According to HSE06 on r2SCAN geometries, a Zn atom (bonded to 4 O at 1.91 to 2.03 Å) in amorphous ternary oxide containing gallium and zinc in a mole ratio of 1 to 2 (melt-quench model no. 6, without defects) (remark: such values missed their lab check; a learned potential made the glass; the sign means little, as η is near 1) has a ⁶⁷Zn quadrupole coupling constant (C_Q) of -16.9 MHz.